With DFT (LDA), we obtain for Sn$_2$Pb$_2$In$_4$Rb$_3$K (I4mm) (remark: doubtful: it includes the strain energy of another functional's geometry) a Rb$_2$In$_2$PbSn–K$_2$In$_2$PbSn mixing energy (P4mm endmembers as reference) of 1.179 meV atom⁻¹.